Calculated properties

compound & symmetry & functional & result & measured \\
\hline
scandium orthoaluminate (ScAlO$_3$) & No. 185 & r²SCAN & mass density 3.89 g/cm³; energy above the convex hull of competing phases 12 meV per atom; cohesive energy (E$_{coh}$) 6.80 eV per atom & ScAlO3 (perovskite, Pnma): density = 4.28 g/cm³ \\
La$_4$GeAsTe$_2$ & No. 166 & r²SCAN & calculated VBM–CBM gap 0.00 eV & - \\
Zr$_2$InC MAX phase & - & r²SCAN, with independent particles & film extinction coefficient at 365 nm 2.12; real part of the film's complex refractive index at 365 nm 2.47 & - \\
Zr$_6$ZnTe$_2$ (zirconium zinc telluride) & No. 189 & r²SCAN & lowest principal value of ρ$_e$-ph at room temperature from the r2SCAN functional 57.10 μΩ·cm; r2SCAN electrical resistivity anisotropy ratio (max/min) 1.92; Ziman resistivity ρ$_e$-ph at T = 77 K (r²SCAN) 13.70 μΩ·cm; r2SCAN phonon-limited TCR at room temperature 0.358 % per K; Drude momentum relaxation time at room temperature calculated with r²SCAN 14.4 fs; r2SCAN plasma frequency 2.01 eV & - \\